## Au3GeSb [C2/m, #12]
DFT-r2SCAN results
L* (CIELAB colour): 85
a* (CIELAB colour): 0.00
b*: 3
C*ab: 3

## tetragonal bilayer Ruddlesden–Popper La-327
r2SCAN+U results
ΔHf: -2.80 eV atom⁻¹

## Ni3CrS4 (nickel chromium sulfide) [P-43m, #215]
DFT-r2SCAN results
cell volume per atom: 17.3 Å3/atom

## LaYAu intermetallic [P4/nmm, #129]
DFT-r2SCAN results
La 5d PDOS per atom integrated over occupied states: 2.3
mean energy of the filled lanthanum 5d states measured from the Fermi level: -1.10 eV
La 4f PDOS per atom integrated over occupied states: 0.1
mean energy of the filled lanthanum 4f states measured from the Fermi level: -1.51 eV
Y 4d PDOS per atom integrated over occupied states: 2.1
mean energy of the filled yttrium 4d states measured from the Fermi level: -1.78 eV

## CsSrTiI6 (cesium strontium titanium iodide) [P1, #1]
r2SCAN+U+rVV10 results
Ti spin moment magnitude (with SOC): 0.97 μ_B
total spin magnetization with SOC: 1.00 μB per formula unit

## C8H5Mn2NO8 [P-1]
r2SCAN+rVV10 results
net magnetization: 0.00 μB per atom

## Ra3Sc2O5F2 [I4/mmm]
DFT-r2SCAN results
scandium electric field gradient (Vzz): 4.56 ×10²¹ V/m²
Sc-site field-gradient asymmetry parameter: 0.00
modulus of the scandium nuclear quadrupole coupling e²Qq/h: 24.3 MHz
highest ν_NQR(Sc): 5.20 MHz
fluorine electric field gradient (Vzz): 0.96 ×10²¹ V/m²
F-site field-gradient asymmetry parameter: 0.00

## CsZn2InCl8 (cesium zinc indium chloride) [R-3, #148]
r2SCAN+rVV10 results
VB1–VB2 splitting: 0.00 eV

## NaMnTiS4 (sodium manganese titanium sulfide) [P2/m, #10]
DFT-r2SCAN results
Fermi-level density of states: 0.18 per eV per atom

## LiScC (lithium scandium carbide) [F-43m, #216]
DFT-HSE06 results
computed Eg (direct): 1.71 eV
bandgap calculated with spin–orbit coupling (SOC): 1.70 eV

## Ti2ZnGa3 intermetallic [Cmmm, #65]
DFT-r2SCAN results
imaginary part of the dielectric constant due to interband transitions at 3 eV: 17
imaginary part of the dielectric constant due to interband transitions at 5 eV: 16

## BaSrAg intermetallic [C2/m, #12]
DFT-r2SCAN results
average Bader volume of Ba: 40.0 Å^3
average Bader volume of Sr: 35.9 Å^3
average Bader volume of Ag: 45.7 Å^3

## C12H17ClN4O [P-1, #2]
r2SCAN+rVV10 results
effective mass of electrons: 26.00 m_0

## Mg2Cu2Al intermetallic [Immm, #71]
DFT-r2SCAN results
Fermi-level density of states: 0.29 per eV per atom

## HfPt5Zn2 intermetallic [I4/mmm, #139]
DFT-r2SCAN results
imaginary part of the dielectric constant due to interband transitions at 0.5 eV: 23
imaginary part of the dielectric constant due to interband transitions at 0.75 eV: 31
imaginary part of the dielectric constant due to interband transitions at 1 eV: 29
imaginary part of the dielectric constant due to interband transitions at 1.25 eV: 21
imaginary part of the dielectric constant due to interband transitions at 1.5 eV: 17
imaginary part of the dielectric constant due to interband transitions at 2 eV: 21

## Ag3InCl6 [P21/c]
DFT-r2SCAN results
Ag 4d PDOS per atom integrated over occupied states: 9.9
normalized first moment of the occupied Ag 4d projected density of states about the VBM: -1.72 eV
In 5s PDOS per atom integrated over occupied states: 0.8
normalized first moment of the occupied In 5s projected density of states about the VBM: -7.25 eV
In 5p PDOS per atom integrated over occupied states: 1.4
Cl 3p PDOS per atom integrated over occupied states: 5.5

## Ca3Mg2Zn7 [R-3m]
DFT-r2SCAN results
compression modulus: 52 GPa

## TmFe2O4 [C2/m]
r2SCAN+U results
B/G: 2.63
P-wave velocity VP: 6.16 km/s
shear wave velocity: 3.10 km/s
vm: 3.47 km/s
Debye characteristic temperature: 448 K
minimum lattice contribution to the thermal conductivity: 1.3 W/(m K)

## TlRu2O8 (thallium ruthenium oxide) [C2/m, #12]
DFT-r2SCAN results
electronic density of states N(EF) with SO coupling: 0.60 per eV per atom

## C16H14MnN3O4 [P-1]
r2SCAN+rVV10 results
VB1–VB2 splitting: 0.01 eV

## Sc2ZrNi4Ge2Si2 [Immm, #71]
DFT-r2SCAN results
Sc 3d PDOS per atom integrated over occupied states: 2.0
mean energy of the filled scandium 3d states measured from the Fermi level: -2.32 eV
Zr 4d PDOS per atom integrated over occupied states: 3.2
mean energy of the filled zirconium 4d states measured from the Fermi level: -2.37 eV
Ni 3d PDOS per atom integrated over occupied states: 8.9
mean energy of the filled nickel 3d states measured from the Fermi level: -2.14 eV

## Sc5O2 (scandium oxide) [C2/c, #15]
DFT-r2SCAN results
remark: metallic, and in good metals electrons carry most of the heat
B/G: 1.59
P-wave velocity VP: 7.19 km/s
shear wave velocity: 4.21 km/s
vm: 4.66 km/s
Debye characteristic temperature: 543 K
minimum lattice contribution to the thermal conductivity: 1.3 W/(m K)

## Hf2Pt2Au [P4/mbm]
DFT-r2SCAN results
computed band gap Eg: 0.00 eV

## Y3Co4Si4 (yttrium cobalt silicide) [I-43m, #217]
DFT-r2SCAN results
ΔHf: -0.68 eV atom⁻¹